Calculated properties

CaHfNi2C2 [P-4m2, tetragonal], neutral nickel-on-carbon antisite, 24-site supercell / r²SCAN / DOS within ~0.4 eV of EF: 0.515 states/eV per atom
TiTaSi2 [Immm], Sb substituting for Si, 1 in 16 / GGA-PBE / DOS within ~0.4 eV of EF: 0.504 states/eV per atom
ordered ZnSn0.5Si0.5N2 [Pc, monoclinic] / GGA-PBE / atomic volume: 12.2 A^3/atom
ordered HfAsBr0.5I0.5 [Pmm2, orthorhombic], 2D form, 1-layer slab / PBE+D3(BJ) / mean distance to the closest neighbouring atom: 2.705 Å / out-of-plane distance between the outermost atoms: 5.995 Å / a: 3.808 Å / length of lattice vector b: 5.274 Å
HfZr2Ti3N6 [Cm, monoclinic], sulfur incorporated on the nitrogen sublattice (next to 1 Hf, 3 Ti and 2 Zr), with 4.17% sulfur / r²SCAN / a: 13.74 Å / length of lattice vector b: 3.147 Å / unit-cell parameter c: 6.282 Å / average bond length at the dopant site (6 nearest neighbors): 2.424 Å / volumetric strain based on volume per atom: 2.306 %
CaCdI4 [P2/m, monoclinic], 2D form, N = 3 layers / PBE+D3(BJ) / calculated lowest direct band-gap energy E_dir: 2.516 eV
ordered Hf0.25Ti0.75O2 [Cmmm, orthorhombic], nitrogen incorporated on the oxygen sublattice (site 2 of 3), with 12.5% nitrogen / LAK / total spin magnetic moment of the cell: 1 Bohr magnetons / maximum local spin moment: 0.558 Bohr magnetons
demicheleite-(Cl) (bismuth sulfide chloride), arsenic incorporated on the sulfur sublattice, 1/8 substitution / MACE-MPA-0+D3(BJ) (machine-learned potential) (remark: doubtful: it relaxed to a cell whose proportions differ from the given one's by over 8%) / substitution energy: 1.67 eV
TiTaGe2 [Amm2, orthorhombic], (0 1 0) slab, 9.0 Å thin film / GGA-PBEsol / DOS within ~0.2 eV of EF: 0.795 states/eV per atom
CsMn2P2 [I4/mmm], neutral Mn vacancy, 25-atom cell / GGA-PBEsol / average displacement of first-nearest-neighbor atoms away from the defect site: -0.134 Å / maximum host-atom displacement: 0.189 Å
PtCrSb2, thin film exposing the (10-10) face, approximately 7 Å thick, with Bi on the outermost Sb sites / GGA-PBEsol / DOS within ~0.2 eV of EF: 0.535 states/eV per atom / spin polarization ratio near the Fermi energy: 23.22 % / maximum local spin moment: 2.962 Bohr magnetons
clinopyroxene MgGeO3 [C2/c], (001) surface, 10.2 Å film / GGA-PBEsol / surface formation energy: 1.12 J m-2
LiCo3Fe3Si2Ge2 [R3m, rhombohedral] / WC (remark: doubtful: it includes the strain energy of another functional's geometry) / energy of mixing ΔE_mix (reference states: LiCo3Fe3Ge4 and LiCo3Fe3Si4, both in space group R3m): 7.333 meV per atom
Ca2TiNbO6 [P4/mmm, tetragonal] / MACE-MPA-0 (machine-learned potential) / ΔEf: -3.02 eV per atom
GeSi2N4 [P21/m, monoclinic], (0 1 0) slab, 4.4 Å thin film / revPBE+D3 / conduction band minimum below the vacuum level: 5.04 eV
Ga2S2Te [I41md, tetragonal], (1 0 0) slab, 14.5 Å thin film / GGA-PBE / surface formation energy: 0.41 J m-2